DFT results

Formula & Symmetry & Case & Theory & Remark & Result \\
\hline
hydroxylated α-cristobalite SiO2(101) (single silanols, 4.9 OH/nm²) & - & band of the Si-O stretch of OH bonded to Hf and Si (one mode per cell) at the reacting site after the step O-HfBr3* + H2O → O-HfBr2(OH)* + HBr (earlier: HfBr4 binds at O-H and loses Br as HBr), 1.6 nm² cell & r²SCAN+rVV10 & the product may have lower forms & d_avg of the bonds involved in the stretching mode 1.654 Å; Cartesian interatomic force constant along the bond 21.8 eV/Å² \\
(110)-oriented silicon in which every top surface atom carries one H atom & - & etch step (*Si)SiF3 + HCl(g) → *SiH + SiClF3(g) (HCl breaking the last Si-Si back bond; once the site has reacted with 2 HF), 1.25 nm² cell & HSE06-D3(BJ)//r²SCAN+rVV10 with a ωB97M-V cluster correction & not checked against measurements & energy change on adsorption of the intact reactant (negative if bound) -0.18 eV \\
bare (110) face of W & - & one impact of a neutral 50 eV Ar atom, incident at 55° from the normal, on a line that passes 1.26 Å from W at the top and 1.01 Å from W at the top, slab at 0 K, depths below the host's highest atom, negative above it & r²SCAN molecular dynamics & one trajectory, not a mean & instantaneous separation r between the projectile and its nearest neighbour at 0.8 fs 4.30 Å; instantaneous separation r between the projectile and its nearest neighbour at 5 fs 3.81 Å; instantaneous separation r between the projectile and its nearest neighbour at 9.2 fs 3.37 Å; instantaneous separation r between the projectile and its nearest neighbour at 13.4 fs 3.01 Å; instantaneous separation r between the projectile and its nearest neighbour at 17.6 fs 2.76 Å; instantaneous separation r between the projectile and its nearest neighbour at 21.8 fs 2.65 Å \\
4H-silicon carbide & P63mc & pair made of a vanadium-for-Si substitution and an interstitial H atom, 4H polytype, charge 0, spin 1, on the quasi-cubic site of Si, about Cs symmetry, nucleus: Si with 4 C at 1.85 to 1.93 Å, 2.76 Å from the atom with the most spin & HSE06 & the isotropic part lacks core polarization & eigenvalue of A(²⁹Si) closest to zero -18.5 MHz; ²⁹Si principal hyperfine coupling constant (intermediate in magnitude) -19.2 MHz; silicon-29 hyperfine interaction along the principal axis of strongest coupling -21.4 MHz \\
reaction SiOCH3* → CH3O* + Si* on Si-terminated ZrSi2(021) (axes c < a < b) & - & - & rev-vdW-DF2 & this method missed its lab check & Ea from the adsorbed reactant 1.05 eV \\
oxidation of the Si-H bond of Si(OSiH3)2(SiH3)-H by H2O2 in aqueous HF-containing solution, Si(OSiH3)2(SiH3)-H modelling native SiOx on Si & - & 3 further explicit waters, etchant at 1 mol/L, its parts already together, multistep oxidation & ωB97M-V/SMD//B3LYP-D4 & this method missed its lab check & gas-phase electronic energy term in the Gibbs free energy barrier ΔG‡ at 25 °C 104.7 kJ mol⁻¹; implicit solvation contribution to the free energy barrier at 25 °C -30.3 kJ mol⁻¹; ΔZPE‡ at 25 °C -2.1 kJ mol⁻¹; thermal enthalpy correction to ΔG‡ (excluding ZPE) at 25 °C -0.5 kJ mol⁻¹; activation entropy term −TΔS‡ at 25 °C 58.1 kJ mol⁻¹ \\
reaction Al(acac)I* → AlI* + acac* on Al-terminated NiAl(100) & - & acac: acetylacetonate & optB88-vdW//rev-vdW-DF2 & the same calculation in rev-vdW-DF2 missed its lab check & Ea from the adsorbed reactant 0.98 eV \\
interstitial-type O defect near the boundary of non-crystalline Al2O3 on non-crystalline In3GaZn2O8 & - & 1.5 Å into the amorphous Al2O3 from interface 2, bonded to 2 O at charge +2, bonded to 2 Al + 1 Ga at charge -2 & r2SCAN & one site in one model; the glass itself may hold the carrier; the defect moves or rebonds away from this site; its depth differs with its charge; the same calculation in HSE06 missed its lab check & thermodynamic charge-state transition energy (0/-2) measured from the valence band top of amorphous In3GaZn2O8 0.44 eV \\
clean (111)-oriented Cu2O surface & - & surface Cu atom (bonded to 2 O, and to Cl of the adsorbate; 0.5 Å below the adsorbate-free surface's top heavy atom) beside reacted Si2Cl6 (split into Cl4Si2 (on Cu and O) and 2 × Cl (on Cu)), coverage 0.81 per nm² & r²SCAN on r²SCAN+rVV10 geometries & another termination may be more stable; the surface is metastable, as it has a lower form; other products may be lower; less sure, as electrons probably drifted into a level that the hole pulls down & QTAIM charge of Cu in the presence of the core hole, including the hole's charge 1.21 e \\
glassy GeO2 & - & reaction Ge-O + HCl → Ge-Cl + H-O of one molecule with one Ge-O bond, at one 1.74 Å bond picked as typical, with the attacked Ge bonded to 4 O, and the leaving O to 2 Ge at an angle of 127° to the bond & PBE0-D3(BJ) on r²SCAN+rVV10 geometries & a learned potential made the glass; the attacked bond doesn't fully break; a higher saddle may lie on the way & calculated electronic gap of the cell at k = 0 in the transition state (TS) 5.09 eV \\
the reaction Ru(tmm)(CO)3* → Ru(CH2C(CH)CH2)(CO)3* + H* on Al/Ru-terminated RuAl(110) & - & tmm: trimethylenemethane & optB88-vdW//rev-vdW-DF2 & the same calculation in rev-vdW-DF2 missed its lab check & TS energy vs. gas-phase reactant -2.50 eV \\
CHOH adsorbed on Mo(110) precovered with 1.8 CH2CHCHCH2 per nm² & - & 1.12 nm² cell & optB88-vdW//rev-vdW-DF2 & the same calculation in rev-vdW-DF2 missed its lab check on clean surfaces; an adsorbed state may be short-lived; the layer has a lower arrangement that the search missed & change in adsorption energy relative to the clean surface (positive = weaker binding) 0.10 eV \\